Simulation summary

monoclinic HfO2 in P21/c, Pb on Hf's site, charge +1, spin 1/2, about C1 symmetry, nucleus: O with 3 Hf at 2.04 to 2.16 Å, 2.72 Å from the atom with the most spin | r2SCAN on HSE06 geometries | ¹⁷O nuclear quadrupole coupling e²Qq/h: -1.67 MHz | atomic spin population (Voronoi partitioning): 0.097 electrons